Calculated properties

| Crystal | Space group | System | Functional | Result |
|---|---|---|---|---|
| O₃Rb₂Sn | Cmcm | interstitial H | the study of a defect (r²SCAN, against HSE06's band edges) | defect formation energy at mid-gap under the most favorable growth conditions -0.29 eV |
| AsBiO₄ | I4₁/a | - | r²SCAN+D4 | electron band mass 0.60 m0 |
| FeO₄Sr₂ | I4/mmm | - | r²SCAN | average volume per atom 13.0 Å^3/atom |
| Mn⁴⁺-doped Cs₂SiF₆ at 8 GPa | - | - | Our DFT code and PySCF (periodic CASCI) | ²E energy 1.752 eV; Stokes shift of the ⁴T_2 state 0.385 eV; energy of the emitted photon 1.752 eV |
| ScW4N6 | P-31m | - | r²SCAN | shear modulus 195 GPa; E-modulus 483 GPa |
| B4AsP3 | P-43m | - | r²SCAN | mass density 3.61 g cm⁻³; energy relative to the most stable decomposition products 19 meV/atom; E_coh per atom 5.10 eV atom⁻¹ |
| NaPF6 | Fm-3m | - | r²SCAN | enthalpy of formation -2.95 eV atom⁻¹ |
| 10 µm of 3C-Al3GaN4, doped to 2e15 cm⁻³ | - | - | Band-to-band tunnelling model with HSE06 gap and PBE momentum matrix elements | decimal logarithm of the current density due to tunnelling at breakdown -19.6 A/cm² |
| KPbF3 | R3c | - | HSE06 | calculated electronic band gap 5.33 eV |
| oxygen-bridged silicon dimer terminated by H₂N– (left) and –H (right) | - | - | Quantum ESPRESSO (PBE, equivalent core) | O 1s chemical shift -0.67 eV; Si 2p chemical shift for the left atom 1.57 eV |
| AlReSi | Pnma | - | r²SCAN | enthalpy of formation -0.48 eV atom⁻¹ |
| BaCaSi | P4/nmm | - | PBE | net magnetic moment μ 0.00 Bohr magnetons per atom |
| BaGa₂SiTe₆ | I422 | - | HSE06 | calculated Eg (direct) 1.25 eV |
| AlCuSSe | Pmc2₁ | - | HSE06 | calculated Eg (direct) 2.33 eV |
| CoSiTh(112) | I4₁md | - | r²SCAN+rVV10 | specific surface energy 1.64 J/m^2 |
| RhO2H | R-3m | (0001) surface | r²SCAN+rVV10 | ionization potential 3.90 eV |